First-principles data

According to r2SCAN meta-GGA, a free-standing wire, 1.06 nm across and running along [100], of rhodium silicide (RhSi) [P2_13, no. 198] (32 atoms per unit cell, composition Rh16Si16) (remark: not checked against measurements) has an excess energy over the bulk crystal (0 K) of 0.527 eV/atom and an excess energy per nominal surface area (0 K) of 1.73 J/m².

According to PBEsol on rescaled r2SCAN geometries, a free-standing wire, 0.96 nm across and running along [0001], of palladium silicide (Pd2Si) [P-62m, no. 189] (18 atoms per unit cell, composition Pd12Si6) (remark: not checked against measurements) has an excess energy over the bulk crystal (0 K) of 0.723 eV/atom and an excess energy per nominal surface area (0 K) of 1.99 J/m².

At the RPBE on rescaled r2SCAN geometries level, a free-standing wire, 0.85 nm across and running along [100], of titanium aluminide (TiAl) [P4/mmm, no. 123] (indices of the four-atom cell, 14 atoms per repeat, as Al7Ti7) (remark: not checked against measurements) shows an excess energy over the bulk crystal (0 K) of 0.953 eV/atom and an excess energy per nominal surface area (0 K) of 1.97 J/m².

According to RPBE on rescaled r2SCAN geometries, a freestanding 0.44-nm-thick (100)-oriented thin film of Ru2Si [Pnma, no. 62] (10 atomic planes, both surfaces ending in Ru 0.18 Å above the adjacent Si plane as cut) (remark: not checked against measurements) has an excess energy over the bulk crystal (0 K, surplus atoms referred to diamond Si) of 0.640 eV/atom and an excess energy per nominal surface area (0 K, surplus atoms referred to diamond Si) of 1.69 J/m².

At the DFT (PBEsol) level, a freestanding 0.42-nm-thick (110)-oriented thin film of platinum (Pt) [Fm-3m, no. 225] (thickness of 3 atomic planes) (remark: not checked against measurements) shows an excess energy over the bulk crystal (0 K) of 1.076 eV/atom and an excess energy per nominal surface area (0 K) of 2.38 J/m².

At the PBEsol on rescaled r2SCAN geometries level, a free-standing wire, 1.21 nm across and running along [110], of titanium nitride (TiN) [Fm-3m, no. 225] (36 atoms per unit cell, composition Ti18N18) (remark: not checked against measurements) shows an excess energy over the bulk crystal (0 K) of 0.557 eV/atom and an excess energy per nominal surface area (0 K) of 2.87 J/m².

According to PBEsol on rescaled r2SCAN geometries, a free-standing 0.39 nm thick (100) film of Ir [Fm-3m] (2 atomic layers) (remark: not checked against measurements; the relaxation wasn't fully converged) has an excess energy over the bulk crystal (0 K) of 1.513 eV/atom and an excess energy per nominal surface area (0 K) of 3.30 J/m².

At the r2SCAN meta-GGA level, a free-standing wire, 0.59 nm across and running along [100], of IrAl [Pm-3m, no. 221] (6 atoms per unit cell, composition Al3Ir3) (remark: not checked against measurements; magnetic here, unlike the bulk, perhaps spuriously) shows an excess energy over the bulk crystal (0 K) of 1.590 eV/atom and an excess energy per nominal surface area (0 K) of 2.78 J/m².

According to r2SCAN meta-GGA, a free-standing 1.27 nm diameter [100] nanowire of W [Im-3m] (25 atoms per repeat) (remark: not checked against measurements) has an excess energy over the bulk crystal (0 K) of 1.192 eV/atom and an excess energy per nominal surface area (0 K) of 3.79 J/m².

At the r2SCAN meta-GGA level, a free-standing wire, 1.21 nm across and running along [2-1-10], of molybdenum phosphide (MoP) [P-6m2, no. 187] (26 atoms per unit cell, composition Mo13P13) (remark: not checked against measurements; magnetic here, unlike the bulk, perhaps spuriously) shows an excess energy over the bulk crystal (0 K) of 0.720 eV/atom and an excess energy per nominal surface area (0 K) of 2.43 J/m².

According to PBEsol on rescaled r2SCAN geometries, a free-standing 0.46 nm thick (111) film of Al [Fm-3m] (2 atomic layers) (remark: not checked against measurements) has an excess energy over the bulk crystal (0 K) of 0.414 eV/atom and an excess energy per nominal surface area (0 K) of 0.95 J/m².

According to r2SCAN meta-GGA, a free-standing wire, 1.68 nm across and running along [111], of scandium trialuminide (Al3Sc) [Pm-3m, no. 221] (92 atoms per unit cell, composition Al69Sc23) (remark: not checked against measurements) has an excess energy over the bulk crystal (0 K) of 0.413 eV/atom and an excess energy per nominal surface area (0 K) of 1.63 J/m².

According to RPBE on rescaled r2SCAN geometries, a free-standing wire, 0.96 nm across and running along [2-1-10], of osmium (Os) [P6_3/mmc, no. 194] (14 atoms/cell) (remark: not checked against measurements) has an excess energy over the bulk crystal (0 K) of 1.242 eV/atom and an excess energy per nominal surface area (0 K) of 3.33 J/m².

At the RPBE on rescaled r2SCAN geometries level, a free-standing 0.46 nm diameter [100] nanowire of NiAl [Pm-3m] (4 atoms per repeat, as Al2Ni2) (remark: not checked against measurements; the relaxation wasn't fully converged) shows an excess energy over the bulk crystal (0 K) of 1.315 eV/atom and an excess energy per nominal surface area (0 K) of 1.98 J/m².

According to r2SCAN meta-GGA, a free-standing 0.47 nm diameter [110] nanowire of MoSi2 [I4/mmm] (6 atoms per repeat, as Mo2Si4) (remark: not checked against measurements; partly reconstructed from the ideal cut; magnetic here, unlike the bulk, perhaps spuriously) has an excess energy over the bulk crystal (0 K) of 1.527 eV/atom and an excess energy per nominal surface area (0 K) of 2.17 J/m².

According to PBEsol on rescaled r2SCAN geometries, a free-standing wire, 0.46 nm across and running along [100], of silver (Ag) [Fm-3m, no. 225] (4 atoms/cell) (remark: not checked against measurements) has an excess energy over the bulk crystal (0 K) of 1.247 eV/atom and an excess energy per nominal surface area (0 K) of 1.37 J/m².

According to RPBE on rescaled r2SCAN geometries, a free-standing wire, 0.81 nm across and running along [100], of niobium arsenide (NbAs) [I4_1md, no. 109] (10 atoms per unit cell, composition Nb5As5) (remark: not checked against measurements) has an excess energy over the bulk crystal (0 K) of 0.691 eV/atom and an excess energy per nominal surface area (0 K) of 1.24 J/m².

At the r2SCAN meta-GGA level, a freestanding 1.72-nm-thick (111)-oriented thin film of zirconium nitride (ZrN) [Fm-3m, no. 225] (13 atomic layers, symmetric Zr termination) (remark: not checked against measurements; magnetic here, unlike the bulk, perhaps spuriously) shows an excess energy over the bulk crystal (0 K, surplus atoms referred to Zr metal) of 0.157 eV/atom and an excess energy per nominal surface area (0 K, surplus atoms referred to Zr metal) of 1.80 J/m².

According to r2SCAN meta-GGA, a free-standing wire, 1.65 nm across and running along [010], of nickel monosilicide (NiSi) [Pnma, no. 62] (60 atoms per unit cell, composition Ni30Si30) (remark: not checked against measurements; partly reconstructed from the ideal cut) has an excess energy over the bulk crystal (0 K) of 0.397 eV/atom and an excess energy per nominal surface area (0 K) of 2.21 J/m².

According to PBEsol on rescaled r2SCAN geometries, a freestanding 0.18-nm-thick (010)-oriented thin film of dinickel silicide (Ni2Si) [Pnma, no. 62] (1 monolayer) (remark: not checked against measurements) has an excess energy over the bulk crystal (0 K) of 1.572 eV/atom and an excess energy per nominal surface area (0 K) of 2.19 J/m².

According to RPBE on rescaled r2SCAN geometries, a freestanding 1.53-nm-thick (111)-oriented thin film of cobalt disilicide (CoSi2) [Fm-3m, no. 225] (15 atomic planes, both surfaces ending in Si 0.77 Å above the adjacent Co plane as cut) (remark: not checked against measurements) has an excess energy over the bulk crystal (0 K) of 0.137 eV/atom and an excess energy per nominal surface area (0 K) of 1.32 J/m².

According to RPBE on rescaled PBEsol geometries, a free-standing wire, 0.61 nm across and running along [2-1-10], of cobalt (Co) [P6_3/mmc, no. 194] (7 atoms/cell) (remark: not checked against measurements) has an excess energy over the bulk crystal (0 K) of 1.016 eV/atom and an excess energy per nominal surface area (0 K) of 2.30 J/m².

At the r2SCAN meta-GGA level, a free-standing wire, 0.44 nm across and running along [100], of tantalum arsenide (TaAs) [I4_1md, no. 109] (3 atoms per unit cell, composition TaAs2) (remark: not checked against measurements; the relaxation wasn't fully converged; magnetic here, unlike the bulk, perhaps spuriously) shows an excess energy over the bulk crystal (0 K, surplus atoms referred to grey As) of 1.480 eV/atom and an excess energy per nominal surface area (0 K, surplus atoms referred to grey As) of 1.50 J/m².

According to r2SCAN meta-GGA, a freestanding 0.43-nm-thick (0001)-oriented thin film of tungsten carbide (WC) [P-6m2, no. 187] (3 atomic layers, symmetric W termination) (remark: not checked against measurements) has an excess energy over the bulk crystal (0 K, surplus atoms referred to W metal) of 1.066 eV/atom and an excess energy per nominal surface area (0 K, surplus atoms referred to W metal) of 3.48 J/m².